DFT-PBEsol run on MgCaK2As2 (#115) (remark: doubtful) finished: low-frequency dielectric constant = 12.8
DFT-PBEsol run on yttrium oxide (Y2O3) (#12) finished: low-frequency dielectric constant = 19.5 [measured: Y2O3 (Ia-3): static permittivity 15 (gate dielectric)]
DFT-PBEsol run on AlGa3BP5 (#44) (remark: doubtful) finished: low-frequency dielectric constant = 12.5
DFT-PBEsol run on tribarium silicate (Ba3SiO5) (#140) finished: low-frequency dielectric constant = 28.2
DFT-PBEsol run on LaTeO3F (#2), +0.5% strain applied along the [100] axis finished: low-frequency dielectric constant = 9.4
DFT (LDA) run on HfSn2O6 (P-31m) finished: low-frequency dielectric constant = 15.5
DFT-r2SCAN run on Sn2CdSrO6 (#146) finished: low-frequency dielectric constant = 11.1
DFT-PBEsol run on PbSrCl4 (#123) finished: low-frequency dielectric constant = 17.5
DFT-PBEsol run on BaB2SnO6 (R-3) finished: low-frequency dielectric constant = 11.0 [measured: static permittivity 8.5 (ceramic, commercial LTCC product)]
DFT-PBEsol run on Ga4Te5S (Cm) (remark: doubtful) finished: low-frequency dielectric constant = 11.0
DFT-PBEsol run on Zn3BeS2Se2 (#35) finished: low-frequency dielectric constant = 9.2
DFT-r2SCAN run on TaLiNaCsS4 (#82), under 1 GPa finished: low-frequency dielectric constant = 7.4
r2SCAN+D3(BJ) run on ordered ZnSn0.5Ge0.5P2 (#82) finished: low-frequency dielectric constant = 12.4
DFT-PBEsol run on Na2RbSbO4 (#121), +2% (001) biaxial strain finished: low-frequency dielectric constant = 7.2
DFT-PBEsol run on ZnBe3Se4 (#215), under 4 GPa finished: low-frequency dielectric constant = 8.2
DFT-PBEsol run on Mg2BeO3 (#44) finished: low-frequency dielectric constant = 8.5